orthorhombic PdSeS (Pca2₁), (1 0 0) facet, 11.6 Å film by WC (remark: doubtful: it includes the strain energy of another functional's geometry) => specific surface energy 0.7 J m-2
orthorhombic ZrTiO₄ (zirconium titanate) (Pmma), (1 0 0) facet, 7.8 Å film by SevenNet-0 (machine-learned potential) => specific surface energy 0.6 J m-2
monoclinic BiSb₃Se₂Te₄ (Cm), (0 1 0) facet, 6.3 Å film by r²SCAN+D4 (remark: doubtful: it includes the strain energy of another functional's geometry) => specific surface energy 0.5 J m-2
orthorhombic NaTaO₃ (sodium metatantalate) (Cmcm), (1 0 0) facet, 10.8 Å film by PBEsol (remark: doubtful: it includes the strain energy of another functional's geometry) => specific surface energy 0.3 J m-2
WAlN2 (P3m1), (11-20) surface, 8.9 Å film by rSCAN (remark: doubtful: it includes the strain energy of another functional's geometry) => specific surface energy 1.3 J m-2
rhombohedral InSc₃N₄ (R3̄m), (112̄0) facet, 6.4 Å film by PBE (remark: doubtful: it includes the strain energy of another functional's geometry) => specific surface energy 2.2 J m-2
tetragonal Sn₂AgLi₂ (I4₁/amd), (0 0 1) facet, 9.9 Å film by PBEsol => specific surface energy 1.1 J m-2
rhombohedral Co₂TiHfSb₂ (R3m), (112̄0) facet, 8.4 Å film by r²SCAN (remark: doubtful: it includes the strain energy of another functional's geometry) => specific surface energy 1.9 J m-2
HfWVC3 (P3m1), (11-20) surface, 9.4 Å film by PET-OMAD-S (machine-learned potential) => specific surface energy 3.1 J m-2
orthorhombic VMnO₄ (Cmmm), (1 0 0) facet, 9.4 Å film by PBEsol => specific surface energy 0.9 J m-2
CuPt-ordered InGaSb2 (R3m), (11-20) surface, 4.4 Å film by PBE (remark: doubtful: it includes the strain energy of another functional's geometry) => specific surface energy 0.3 J m-2
rhombohedral RbO₃Br (R3m), (112̄0) facet, 9.2 Å film by PBEsol => specific surface energy 0.2 J m-2
monoclinic Al₂Ga₂SiO₈ (C2/m), (0 0 1) facet, 7.5 Å film by MACE-MPA-0+D3(BJ) (machine-learned potential) => specific surface energy 1.6 J m-2
trigonal Al₂PAs (P3m1), (112̄0) facet, 5.9 Å film by PET-OMat-S (machine-learned potential) => specific surface energy 0.7 J m-2
monoclinic Cu₂Ni (C2/m), (1 0 0) facet, 11.4 Å film by EAM (force field) => specific surface energy 2.6 J m-2
w-BN (P63mc), (10-10) surface, 13.2 Å film by PBEsol => specific surface energy 2.3 J m-2
orthorhombic SnTiO₄ (Pmn2₁), (1 0 0) facet, 7.7 Å film by PBEsol => specific surface energy 1.8 J m-2
tetragonal WTiO₄ (I4̄m2), (1 0 0) facet, 7.8 Å film by PBEsol => specific surface energy 1.0 J m-2
orthorhombic VZrP (Pnma), (1 0 0) facet, 13.1 Å film by PET-MAD-S 1.6 (machine-learned potential) => specific surface energy 2.5 J m-2
anatase titanium(IV) oxide (I4₁/amd), (1 1 0) facet, 5.3 Å film by PET-MAD-S 1.6 (machine-learned potential) => specific surface energy 1.2 J m-2; vs expt.: TiO2 (anatase, I41/amd): mean surface energy = 0.74 J/m² (anhydrous surface)
monoclinic disilver telluride, (0 1 0) facet, 9.1 Å film by PBE => specific surface energy 0.1 J m-2
cubic RuReTa₂ (Fm3̄m), (1 1 0) facet, 9.0 Å film by SevenNet-l3i5 (machine-learned potential) => specific surface energy 2.2 J m-2
trigonal Al₃PAs₂ (P3m1), (112̄0) facet, 7.9 Å film by PET-OMAD-S+D3(BJ) (machine-learned potential) => specific surface energy 1.1 J m-2
tetragonal Sc₂CaCO₂ (I4/mmm), (1 0 0) facet, 3.9 Å film by PBE => specific surface energy 0.8 J m-2